First-principles data

Task: estimate the PBEsol result for Sn₈HgZn₃ (Pm3̄m, no. 221) (remark: doubtful).
Answer: average DOS within approximately ±0.4 eV of the Fermi level 0.334 states/eV per atom

Q: What does WC give for Co₅Fe (P6̄2m, no. 189)?
A: The average DOS within approximately ±0.4 eV of the Fermi level is 1.349 states/eV per atom, the near-E_F spin polarization is -22.71 % and the largest on-site spin moment is 2.347 μ_B.